Relaxed structures from a DFT study of As on Ga's site at the As core of the perfect 60° dislocation in GaAs (F-43m)

They can include metastable forms and reference structures, such as a clean host or a free molecule. Learned potentials proposed many of the starting structures, and made any amorphous part.

The defect in the dipole's cell (As289Ga287, charge -2), relaxed in r2SCAN:
576
Lattice="18.9511 -19.7375 -0.8986 22.6495 19.7375 0.508 0 0 16.0337" pbc="T T T"
As 24.817 -0.428 -0.221
As 23.011 -3.707 0.019
Ga 18.328 -2.879 0.009
Ga 25.316 -2.865 0.017
Ga 23.179 -6.171 0.146
As 16.091 -3.752 0.096
As 20.681 -16.874 0.191
Ga 23.087 -16.067 0.157
As 23.217 -13.586 0.22
Ga 25.577 -12.769 0.245
As 25.615 -10.274 0.233
Ga 20.935 -9.46 0.222
As 20.874 -6.997 0.167
As 27.957 -6.908 0.212
Ga 16.264 -6.191 0.228
As 30.337 -3.424 0.186
Ga 16.135 -16.036 0.26
As 16.286 -13.581 0.323
Ga 18.593 -12.746 0.26
As 18.629 -10.288 0.267
Ga 27.957 -9.424 0.278
Ga 30.298 -5.975 0.281
Ga 14.07 -9.476 0.385
As 14.007 -7.055 0.391
Ga 11.648 -3 0.436
As 11.785 -10.283 0.511
Ga 32.876 -2.728 0.492
As 11.187 -0.64 0.466
Ga 9.463 -6.317 0.613
As 7.163 -7.05 0.725
As 9.442 -3.928 0.711
As 40.426 -0.441 0.653
As 33.519 -0.313 0.721
Ga 35.923 0.446 0.676
Ga 5.169 -2.868 0.848
As 36.472 2.871 0.832
As 5.753 -0.465 1.029
Ga 8.217 0.328 0.965
Ga 1.198 0.432 1.032
Ga 32.138 3.966 1.008
Ga 34.446 7.047 0.96
As 8.862 2.758 1.136
As 32.134 6.357 1.062
As 29.899 3.121 1.164
Ga 29.818 10.282 1.165
Ga 11.375 3.461 1.269
As 11.33 6.017 1.255
Ga 13.661 6.934 1.333
Ga 27.564 7.081 1.252
As 13.662 9.456 1.281
As 27.524 9.499 1.262
Ga 25.328 13.584 1.333
Ga 25.451 3.74 1.418
As 18.415 6.156 1.416
As 25.317 6.187 1.358
Ga 20.717 6.983 1.41
As 20.672 9.445 1.379
Ga 16.004 10.278 1.352
Ga 22.975 10.279 1.351
As 23.025 12.735 1.377
As 16.06 12.764 1.356
Ga 18.417 13.559 1.397
As 25.499 16.032 1.409
As 16.271 2.837 1.481
As 23.214 2.861 1.513
Ga 18.564 3.69 1.505
As 18.611 16.022 1.455
Ga 20.981 16.863 1.464
As 14.484 -0.534 1.584
Ga 16.702 0.387 1.706
Ga 23.614 0.42 1.742
As 21.358 -0.44 1.763
As 28.272 -0.351 1.78
As 19.514 -3.719 2.034
Ga 21.79 -2.881 1.994
Ga 30.278 0.895 2.032
As 26.6 -3.65 2.065
Ga 14.93 -2.923 2.09
Ga 28.947 -2.758 2.121
As 17.22 -16.885 2.248
Ga 19.565 -16.033 2.203
Ga 22.062 -12.755 2.227
As 22.102 -10.283 2.226
Ga 24.429 -9.455 2.226
As 17.418 -7.014 2.233
As 24.388 -6.977 2.166
Ga 19.697 -6.175 2.165
Ga 26.712 -6.128 2.191
As 19.725 -13.572 2.255
Ga 15.187 -12.729 2.342
As 29.122 -10.31 2.299
Ga 17.487 -9.461 2.277
As 31.473 -6.88 2.314
As 15.201 -10.294 2.375
Ga 12.872 -6.267 2.421
As 12.75 -3.861 2.409
Ga 10.636 -9.501 2.534
Ga 33.849 -6.116 2.455
As 34.011 -3.634 2.503
As 10.603 -7.099 2.588
Ga 36.444 -2.858 2.565
Ga 6.072 -6.205 2.749
As 36.979 -0.43 2.669
Ga 39.358 0.42 2.664
As 6.153 -3.776 2.84
Ga 8.454 -3.076 2.782
Ga 32.568 0.721 2.764
Ga 35.466 3.787 2.857
As 35.544 6.213 2.941
As 2.286 -0.422 3.023
Ga 4.682 0.418 3.027
As 33.175 3.079 2.978
As 9.035 -0.706 3.071
As 5.235 2.85 3.09
Ga 7.681 3.618 3.128
Ga 30.999 7.116 3.09
As 30.968 9.517 3.146
Ga 28.768 3.912 3.184
As 7.774 6.114 3.163
As 28.718 6.319 3.239
Ga 10.151 6.896 3.237
As 12.676 2.71 3.319
As 24.115 9.455 3.349
Ga 12.489 10.328 3.264
Ga 26.395 10.309 3.281
As 26.423 12.743 3.324
Ga 13.137 0.237 3.437
As 26.604 2.915 3.427
Ga 14.995 3.635 3.435
As 14.884 6.124 3.362
As 21.888 6.16 3.419
Ga 17.209 6.967 3.404
Ga 24.166 7.006 3.366
As 17.181 9.445 3.365
Ga 19.508 10.264 3.382
As 19.569 12.729 3.396
Ga 21.897 13.564 3.39
Ga 24.431 16.888 3.427
As 19.774 2.858 3.533
Ga 22.045 3.703 3.503
As 22.093 16.021 3.452
Ga 20.165 0.41 3.736
Ga 27.044 0.496 3.733
As 17.91 -0.447 3.755
As 24.817 -0.428 3.789
As 23.012 -3.708 4.027
Ga 18.334 -2.883 4.022
Ga 25.316 -2.865 4.026
As 16.095 -3.753 4.112
As 20.665 -16.868 4.206
Ga 23.05 -16.04 4.201
As 23.205 -13.57 4.239
As 25.611 -10.276 4.243
Ga 20.937 -9.464 4.231
As 20.875 -7 4.176
As 27.955 -6.915 4.219
Ga 16.266 -6.192 4.24
Ga 23.179 -6.172 4.154
As 30.335 -3.43 4.193
Ga 16.139 -16.035 4.267
As 16.287 -13.581 4.33
Ga 25.568 -12.769 4.262
Ga 18.595 -12.747 4.27
As 18.629 -10.289 4.275
Ga 27.955 -9.435 4.284
Ga 30.296 -5.981 4.287
Ga 14.072 -9.481 4.398
As 14.011 -7.061 4.407
Ga 11.635 -3.018 4.425
As 11.119 -0.645 4.389
As 11.783 -10.278 4.516
Ga 32.871 -2.731 4.499
Ga 9.47 -6.356 4.629
As 7.16 -7.05 4.728
As 40.434 -0.438 4.656
As 33.513 -0.314 4.727
Ga 35.916 0.447 4.679
As 9.454 -3.973 4.753
As 36.475 2.87 4.838
Ga 5.165 -2.861 4.87
Ga 1.211 0.434 5.032
Ga 32.139 3.964 5.015
Ga 34.446 7.05 4.966
As 5.71 -0.447 5.058
Ga 8.14 0.335 5.074
As 32.136 6.354 5.068
As 8.834 2.747 5.153
As 29.9 3.118 5.172
Ga 29.816 10.281 5.171
Ga 11.366 3.448 5.287
As 11.322 6.004 5.267
Ga 13.656 6.924 5.343
Ga 27.565 7.081 5.259
As 13.658 9.448 5.289
As 27.523 9.499 5.269
Ga 25.327 13.588 5.344
Ga 25.454 3.741 5.426
As 18.408 6.15 5.422
As 25.318 6.187 5.366
Ga 20.713 6.98 5.417
As 20.67 9.442 5.386
Ga 16.001 10.273 5.36
Ga 22.973 10.279 5.36
As 23.024 12.735 5.385
As 16.06 12.761 5.362
Ga 18.419 13.558 5.402
As 25.496 16.038 5.419
As 16.256 2.833 5.485
As 23.218 2.86 5.521
Ga 18.557 3.683 5.51
As 18.616 16.022 5.459
Ga 20.99 16.864 5.464
As 14.425 -0.54 5.588
Ga 16.66 0.382 5.7
As 21.365 -0.442 5.778
As 28.273 -0.352 5.788
Ga 23.619 0.42 5.754
As 19.518 -3.721 6.046
Ga 21.793 -2.883 6.004
Ga 30.279 0.893 6.044
As 26.601 -3.65 6.072
Ga 14.92 -2.923 6.098
Ga 28.948 -2.759 6.128
Ga 19.561 -16.032 6.226
As 22.102 -10.281 6.24
Ga 24.429 -9.454 6.237
As 17.419 -7.014 6.244
As 24.388 -6.977 6.174
Ga 19.7 -6.177 6.174
Ga 26.713 -6.129 6.197
As 17.216 -16.885 6.259
As 19.724 -13.571 6.268
Ga 22.06 -12.751 6.253
As 29.121 -10.313 6.308
Ga 17.488 -9.462 6.287
As 31.472 -6.882 6.32
Ga 15.189 -12.733 6.352
As 15.203 -10.298 6.385
Ga 12.864 -6.259 6.426
As 12.734 -3.846 6.417
Ga 10.639 -9.512 6.548
Ga 33.848 -6.117 6.46
As 34.009 -3.636 6.507
As 10.605 -7.112 6.61
Ga 36.441 -2.86 6.566
As 36.971 -0.431 6.67
Ga 39.345 0.422 6.66
Ga 6.07 -6.21 6.756
Ga 8.448 -3.085 6.806
Ga 32.57 0.721 6.775
As 6.147 -3.78 6.854
Ga 35.466 3.787 6.863
As 35.544 6.213 6.947
As 2.264 -0.421 7.038
As 33.175 3.08 6.987
As 9.025 -0.715 7.129
Ga 4.649 0.427 7.06
As 5.221 2.854 7.11
Ga 31 7.111 7.096
As 30.969 9.512 7.149
Ga 7.67 3.618 7.158
Ga 28.769 3.909 7.191
As 7.771 6.113 7.176
As 28.718 6.316 7.246
As 12.672 2.707 7.338
Ga 10.149 6.893 7.252
Ga 12.488 10.326 7.272
Ga 26.393 10.306 7.288
As 26.42 12.74 7.332
As 26.604 2.913 7.436
Ga 14.991 3.635 7.446
As 14.882 6.123 7.373
As 21.886 6.157 7.425
Ga 17.208 6.965 7.412
Ga 24.165 7.004 7.373
As 17.179 9.443 7.373
As 24.113 9.453 7.356
Ga 19.507 10.262 7.39
As 19.566 12.728 7.404
Ga 21.894 13.562 7.398
Ga 24.421 16.886 7.437
Ga 13.132 0.235 7.487
As 19.772 2.856 7.537
Ga 22.045 3.7 7.508
As 22.086 16.019 7.459
Ga 20.15 0.408 7.737
Ga 27.047 0.495 7.743
As 17.887 -0.446 7.752
As 24.821 -0.43 7.798
As 23.014 -3.709 8.037
Ga 18.328 -2.881 8.027
Ga 25.319 -2.867 8.035
As 16.089 -3.748 8.119
As 20.67 -16.875 8.222
Ga 23.072 -16.055 8.249
Ga 20.936 -9.461 8.242
As 20.876 -6.998 8.186
As 27.957 -6.909 8.225
Ga 16.263 -6.19 8.248
Ga 23.181 -6.172 8.164
As 30.337 -3.425 8.2
Ga 16.135 -16.038 8.277
As 16.286 -13.583 8.341
As 23.212 -13.578 8.258
Ga 25.573 -12.766 8.282
Ga 18.593 -12.747 8.282
As 18.629 -10.289 8.286
As 25.614 -10.272 8.251
Ga 27.957 -9.425 8.29
Ga 30.298 -5.975 8.293
Ga 14.071 -9.478 8.404
As 14.007 -7.056 8.411
Ga 11.623 -3.021 8.447
As 11.108 -0.647 8.444
As 11.786 -10.285 8.528
Ga 32.876 -2.729 8.506
Ga 9.465 -6.356 8.645
As 7.159 -7.066 8.729
As 40.4 -0.442 8.655
As 33.519 -0.314 8.736
Ga 35.923 0.446 8.689
As 9.438 -3.971 8.784
As 36.472 2.871 8.847
Ga 5.149 -2.87 8.883
Ga 1.158 0.436 9.031
Ga 32.139 3.965 9.024
Ga 34.447 7.045 8.976
As 5.682 -0.452 9.075
Ga 8.103 0.357 9.111
As 32.135 6.356 9.078
As 8.838 2.756 9.176
As 29.9 3.119 9.181
Ga 29.817 10.268 9.174
Ga 11.374 3.455 9.311
As 11.324 6.012 9.281
Ga 27.563 7.075 9.266
As 13.659 9.452 9.297
As 27.521 9.491 9.275
Ga 25.451 3.737 9.433
As 18.412 6.152 9.429
As 25.316 6.183 9.373
Ga 13.659 6.929 9.356
Ga 20.715 6.98 9.423
As 20.669 9.441 9.393
Ga 16.002 10.274 9.368
Ga 22.972 10.276 9.367
As 23.019 12.731 9.393
As 16.057 12.762 9.369
Ga 18.414 13.557 9.409
Ga 25.322 13.58 9.353
As 25.483 16.029 9.427
As 16.265 2.839 9.49
As 23.214 2.859 9.528
Ga 18.563 3.685 9.515
As 18.604 16.02 9.464
Ga 20.972 16.86 9.467
As 14.416 -0.526 9.618
Ga 16.658 0.387 9.71
As 21.358 -0.442 9.779
As 28.275 -0.351 9.798
Ga 23.614 0.419 9.758
Ga 21.79 -2.883 10.011
As 19.514 -3.719 10.052
As 26.603 -3.65 10.081
Ga 14.917 -2.917 10.106
Ga 28.95 -2.758 10.138
Ga 30.281 0.894 10.052
Ga 19.557 -16.035 10.232
As 22.102 -10.279 10.248
Ga 24.43 -9.453 10.246
As 24.39 -6.976 10.183
Ga 19.698 -6.174 10.182
Ga 26.715 -6.128 10.206
As 17.214 -16.886 10.268
As 19.725 -13.573 10.277
Ga 22.061 -12.749 10.26
As 29.128 -10.289 10.313
Ga 17.487 -9.461 10.295
As 17.418 -7.014 10.251
As 31.476 -6.868 10.328
Ga 15.187 -12.731 10.36
As 15.201 -10.295 10.393
Ga 12.866 -6.26 10.435
As 12.738 -3.848 10.426
Ga 33.854 -6.109 10.469
As 34.013 -3.629 10.517
Ga 10.638 -9.514 10.556
As 10.607 -7.115 10.618
Ga 36.446 -2.857 10.578
As 36.978 -0.429 10.684
Ga 39.353 0.42 10.681
Ga 6.066 -6.241 10.754
Ga 8.412 -3.093 10.845
Ga 32.572 0.721 10.782
As 6.121 -3.823 10.854
Ga 35.466 3.786 10.874
As 2.198 -0.432 11.024
Ga 4.562 0.419 11.046
As 33.175 3.08 10.996
As 35.543 6.212 10.958
As 5.278 2.825 11.139
Ga 30.998 7.114 11.107
As 8.949 -0.696 11.185
Ga 7.775 3.624 11.245
Ga 28.767 3.911 11.2
As 7.79 6.126 11.187
As 30.966 9.514 11.161
As 28.717 6.318 11.255
Ga 10.162 6.926 11.263
Ga 12.497 10.345 11.279
Ga 26.389 10.293 11.294
As 26.41 12.722 11.339
As 12.691 2.749 11.363
As 26.603 2.914 11.444
Ga 15.005 3.644 11.449
As 14.894 6.136 11.383
As 21.883 6.154 11.434
Ga 17.215 6.97 11.419
Ga 24.162 6.998 11.38
As 17.182 9.448 11.381
As 24.108 9.444 11.364
Ga 19.507 10.261 11.397
As 19.56 12.726 11.41
Ga 21.884 13.555 11.404
Ga 24.39 16.873 11.436
Ga 13.089 0.269 11.498
As 19.768 2.856 11.548
Ga 22.042 3.698 11.517
As 22.063 16.012 11.462
Ga 20.152 0.409 11.742
Ga 27.045 0.496 11.75
As 17.891 -0.445 11.757
As 24.818 -0.429 11.804
As 23.012 -3.708 12.044
Ga 18.327 -2.88 12.035
Ga 25.318 -2.865 12.042
As 16.089 -3.748 12.125
As 20.671 -16.872 12.225
Ga 23.069 -16.057 12.222
Ga 20.935 -9.459 12.249
As 20.875 -6.997 12.193
As 27.958 -6.907 12.236
Ga 23.18 -6.171 12.171
As 30.338 -3.424 12.211
Ga 16.135 -16.037 12.287
As 16.285 -13.582 12.349
As 23.216 -13.578 12.259
Ga 25.579 -12.762 12.281
Ga 18.592 -12.747 12.288
As 18.629 -10.289 12.293
As 25.615 -10.269 12.26
Ga 27.958 -9.424 12.301
Ga 16.263 -6.189 12.255
Ga 30.299 -5.974 12.304
Ga 14.069 -9.477 12.413
As 14.007 -7.055 12.421
Ga 11.618 -2.999 12.439
As 11.784 -10.283 12.538
Ga 32.876 -2.728 12.517
As 11.074 -0.627 12.484
Ga 9.464 -6.356 12.65
As 7.157 -7.056 12.745
As 40.421 -0.439 12.678
As 33.519 -0.313 12.746
Ga 35.923 0.446 12.7
As 9.451 -3.974 12.789
Ga 5.017 -3.063 12.881
As 36.472 2.87 12.857
As 5.412 -0.693 13.004
As 7.644 0.384 12.983
Ga 32.138 3.965 13.033
Ga 34.446 7.046 12.985
Ga 1.188 0.435 13.059
As 32.134 6.356 13.087
As 9.074 2.768 13.174
As 29.899 3.119 13.19
Ga 29.815 10.277 13.189
Ga 11.418 3.609 13.318
As 11.392 6.121 13.284
Ga 27.562 7.079 13.276
As 13.686 9.501 13.305
As 27.521 9.496 13.286
Ga 25.451 3.739 13.443
As 18.405 6.148 13.44
As 25.316 6.185 13.382
Ga 13.701 6.998 13.363
Ga 20.707 6.97 13.434
As 20.655 9.427 13.404
Ga 22.955 10.25 13.377
Ga 16.022 10.303 13.377
As 22.983 12.695 13.402
As 16.07 12.783 13.379
Ga 25.277 13.514 13.361
Ga 18.425 13.569 13.42
As 25.374 15.941 13.434
As 16.257 2.839 13.505
As 23.214 2.86 13.537
Ga 18.556 3.682 13.528
As 18.615 16.029 13.477
Ga 20.984 16.865 13.485
As 14.423 -0.531 13.607
Ga 16.659 0.388 13.711
As 21.36 -0.441 13.786
As 28.272 -0.351 13.806
Ga 23.615 0.42 13.766
Ga 21.79 -2.882 14.018
As 19.514 -3.718 14.059
As 26.601 -3.649 14.09
Ga 14.915 -2.918 14.112
Ga 28.949 -2.757 14.147
Ga 30.28 0.893 14.059
Ga 19.559 -16.034 14.237
As 24.389 -6.975 14.192
Ga 19.698 -6.173 14.189
Ga 26.714 -6.127 14.216
As 17.216 -16.885 14.277
As 19.726 -13.572 14.283
Ga 22.061 -12.749 14.259
As 22.102 -10.278 14.254
As 29.128 -10.289 14.327
Ga 17.487 -9.461 14.302
Ga 24.43 -9.452 14.254
As 17.419 -7.014 14.258
As 31.477 -6.868 14.34
Ga 15.187 -12.731 14.368
As 15.202 -10.296 14.4
Ga 12.861 -6.25 14.44
As 12.73 -3.838 14.427
Ga 33.854 -6.109 14.481
As 34.015 -3.629 14.528
Ga 10.638 -9.509 14.566
As 10.605 -7.11 14.627
Ga 36.447 -2.856 14.59
As 36.979 -0.429 14.695
Ga 39.355 0.42 14.693
Ga 6.083 -6.204 14.778
Ga 8.451 -2.94 14.792
Ga 32.57 0.72 14.791
As 6.172 -3.779 14.856
As 9.152 -0.578 14.943
Ga 35.465 3.786 14.882
As 33.174 3.08 15.005
As 35.543 6.212 14.967
As 2.256 -0.431 15.055
Ga 4.652 0.384 15.063
As 5.293 2.812 15.086
Ga 7.794 3.622 15.095
Ga 30.998 7.115 15.116
Ga 28.767 3.912 15.209
As 7.792 6.12 15.185
As 30.967 9.516 15.171
As 12.699 2.735 15.344
As 28.717 6.319 15.264
Ga 10.164 6.925 15.263
Ga 12.497 10.344 15.291
Ga 26.396 10.307 15.307
As 26.427 12.739 15.348
As 14.897 6.139 15.389
As 21.886 6.158 15.444
Ga 17.216 6.974 15.433
Ga 24.165 7.003 15.391
As 17.184 9.452 15.391
As 24.114 9.452 15.374
Ga 19.509 10.265 15.41
As 19.563 12.73 15.424
Ga 21.889 13.558 15.42
Ga 13.155 0.252 15.517
As 26.602 2.915 15.453
Ga 15 3.646 15.474
Ga 22.043 3.701 15.527
As 22.073 16.016 15.484
Ga 24.404 16.876 15.467
As 19.77 2.858 15.557
Ga 20.155 0.41 15.749
As 17.897 -0.444 15.762
Ga 27.043 0.496 15.759
